According to r²SCAN, Mg3CuS3Se in Cm (on the lattice of Mg3CdS3Se) has a mean distance to the nearest neighbour of 2.450 Å and a mean distance from the Cu site to its 4 nearest neighbours of 2.421 Å. According to PET-OMat-S+D3(BJ) (machine-learned potential), monoclinic Cd2PbRb2Se4 in C2/m has a bulk modulus of 26 GPa. According to PET-OMat-S (machine-learned potential), trigonal Au2YCaGe2 in P-3m1 has a formation energy of -0.75 eV/atom. According to LDA, tetragonal PbBeN2 in I-42d has an elastic constant C33 of 211.4 GPa, an elastic constant C44 of 112.2 GPa, a Poisson's ratio (Hill average) of 0.273, a longitudinal speed of sound in a polycrystal of 5.489 km/s, a transverse speed of sound in a polycrystal of 3.066 km/s and an elastic Debye temperature of 448.3 K. At the optB86b-vdW level, Li2ReCl6 in R-3 shows a theoretical band gap of 0.87 eV. At the r2SCAN+SOC level, hexagonal Zn5Ag in P-62m shows a density of states within about 0.2 eV of the Fermi level of 0.146 states/eV per atom. At the HSE12s level, LaRhAl4Si2 in P4/mmm shows a theoretical band gap of 0.00 eV. According to r²SCAN, tetragonal InKF2Cl2 in P4/mmm has a formation energy of -2.32 eV/atom. According to HSE12s, tetragonal Ni2PdCoN in P4/mmm has a lowest optical phonon at the zone centre (negative if imaginary) of 120.9 cm⁻¹. According to LDA, monoclinic Ba2CN2BrCl in Cm has a mean electron effective mass of 0.44 m_e. According to RPA@r2SCAN, AgAlS2 in P-4m2 has a formation energy of -0.99 eV/atom. At the r²SCAN level, InGa5As3Sb3 in P3m1 (+0.8% biaxial strain in the (0001) plane) (remark: without LO-TO splitting) shows a highest zone-center phonon frequency of 252 cm-1. At the vdW-DF3-opt2 level, rhombohedral Nb2B in R-3m shows a density of states within about 0.2 eV of the Fermi level of 1.024 states/eV per atom. At the GGA-PBEsol level, rhombohedral ordered CdS0.25Se0.75 in R3m (under biaxial strain of -1% in the (0001) plane) shows an energy relative to the unstrained cell of 1.517 meV/atom and a mean in-plane stress, positive in tension of -0.897 GPa. According to GGA-PBEsol, tetragonal ZrCo2Ge2 in I4/mmm ((110) plane strained biaxially by +1.6%, remaining dimensions unchanged) has a lowest optical phonon at the zone centre (negative if imaginary) of 130.7 cm⁻¹. According to r²SCAN, orthorhombic Ga3Fe2Mn in Cmmm has a lowest optical phonon at the zone centre (negative if imaginary) of 86.24 cm⁻¹.